First-principles data

r2SCAN+rVV10 gives a Cl atom (bonded to Ge, and to Ir of the surface) of intact adsorbed GeCl4 on p(2×2)-O/Ir(111) (0.25 ML, fcc hollow) (at a coverage of 0.98/nm²) (remark: at best metastable, as a reacted form is lower) a length of the Cl–Ge bond of 2.46 Å, a Cl–Ir bond length to the surface of 2.40 Å and a height above the topmost non-hydrogen atom of the adsorbate-free surface of 1.2 Å. r2SCAN+rVV10 gives a Cl atom (in Cl2Ge; bonded to Ge, and to Ta of the surface; one of 2 alike) of reacted GeCl4 (split into Cl2Ge (on Ta) and 2 × Cl (on Ta)) on bare cubic TaN(100), distorted (coverage 0.65 per nm²) (remark: the thin slab distorts; the surface is metastable, as it has a lower form; other products may be lower) a length of the Cl–Ge bond of 2.59 Å, a Cl–Ta bond length to the surface of 2.49 Å and a height above the topmost non-hydrogen atom of the adsorbate-free surface of 1.9 Å.